DFT results

Task: estimate the DD-PBE0 on HSE06 geometries result for the Mg_Si-As_Si associate in 4H-SiC [No. 186] (4H polytype, charge +1, spin 1, on the hexagonal site of Si and the quasi-cubic site of Si, about Cs symmetry, nucleus: C with 3 Si at 1.84 to 1.85 Å and 1 Mg at 2.11 Å, 3.49 Å from the atom with the most spin, mean of 2 alike).
Answer: A_iso(¹³C) 13.7 MHz, ¹³C anisotropic hyperfine parameter b (A∥ = a + 2b) 16.4 MHz and spin density integrated over the atom's Voronoi cell 0.351 electrons